First-principles data

Task: estimate the PBEsol result for LaCaN4 in C2, #5 (using the SrLaN4 cell parameters).
Answer: electron-phonon coupling constant λ 0.496 and electrons' mean free path at 300 K 4.682 nm

Task: estimate the r2SCAN result for CdNi4Sc in F-43m, #216.
Answer: electron-phonon coupling constant λ 0.146 and electrons' mean free path at 300 K 10.48 nm